Computed values

compound; space group; system; theory; remark; result; lab value
Ti₃Ir₂NiAl₃; P6̄2m, no. 189; Sn-on-Al substitution, 1 in 9; HSE06; -; D(E) averaged from about 0.4 eV below to about 0.4 eV above E_F 0.183 states/eV per atom; -
Sc2IrAg; P4/mmm; Pt substituting for Ag, 1 in 8; SevenNet-0 (machine-learned potential); -; ΔE_sub -2.09 eV; -
ZrTiTe4; P2/m; -; HISS; -; D(E) averaged from about 0.4 eV below to about 0.4 eV above E_F 0.193 states/eV per atom; -
Mg₂CuAs₂O₈; P1̄, no. 2; (001) facet, 6.2 Å film; PBEsol+SOC; doubtful: it includes the strain energy of another functional's geometry; specific surface energy 0.42 J/m2; -
chalcopyrite CuInSe₂; -; -; CAM-B3LYP; -; "calculated largest gap near E_F 3.332 eV; calculated E_gap (HOMO-LUMO) 3.332 eV"; band gap 1.04 eV (chalcopyrite, 300 K)
LaTaO₄; I4₁/a, no. 88; (101) facet, 9.7 Å film; PBEsol; -; E_vac − E_VBM 5.27 eV; -
SrPdAg₄; P6̄m2, no. 187; Pt-on-Pd substitution, 1 in 6; HSE06; -; D(E) averaged from about 0.4 eV below to about 0.4 eV above E_F 0.249 states/eV per atom; -
Rb₂PdCl₃I; Amm2, no. 38; -; r²SCAN; -; formation energy per atom -1.53 eV per atom; -
Y₃ScO; Pm3̄m, no. 221; neutral vacancy on the Sc sublattice, 35-atom cell; PBEsol; -; D(E) averaged from about 0.4 eV below to about 0.4 eV above E_F 1.110 states/eV per atom; -
CdCN₂; R3̄m, no. 166; (101̄0) facet, 6.1 Å film; HISS; -; calculated direct gap E_g,dir 2.068 eV; -
Ti3Al; P63/mmc; -; r2SCAN+D3(BJ)-ATM; -; formation energy per atom -0.31 eV per atom; formation enthalpy -100.4 kJ/mol (300 K)
Ti5Se4; I4/m; I substituting for Se, 1 in 12; LDA; -; D(E) averaged from about 0.4 eV below to about 0.4 eV above E_F 0.765 states/eV per atom; -